Simulation summary

r2SCAN predicts that RbSbClF3 [#61] has a mass per unit volume of 3.89 g cm⁻³, an energy above the lowest-energy combination of other phases of -5 meV/atom and a cohesive energy of 3.65 eV per atom.
r2SCAN predicts that CdAl2O4 [R3m] (no spin) has a mass per unit volume of 5.04 g cm⁻³ and a cohesive energy of 5.45 eV per atom.
rev-vdW-DF2 predicts that Ge3As2P [#12] has a mass per unit volume of 4.83 g cm⁻³ and an energy above the lowest-energy combination of other phases of 4 meV/atom.
r2SCAN predicts that Pd6Au3Ga [P21/m] has a mass per unit volume of 13.80 g cm⁻³, an energy above the lowest-energy combination of other phases of 5 meV/atom, a cohesive energy of 4.02 eV per atom and a N(EF) of 0.53 per eV per atom.